Calculated properties

ZrCo6Ge6 (space group P6/mmm), +1% biaxial strain parallel to (0001) by DFT-LDA → N(E) within ~0.4 eV of E_F 0.809 states/eV per atom
TaIrO4 (space group Pmmm) by DFT (PBEsol) → N(E) within ~0.4 eV of E_F 0.372 states/eV per atom
Co2GeSi (space group P21/c) by DFT (PBE) (remark: doubtful) → N(E) within ~0.4 eV of E_F 0.651 states/eV per atom
NbSiC2 (space group P3m1) by optB86b-vdW → N(E) within ~0.4 eV of E_F 0.225 states/eV per atom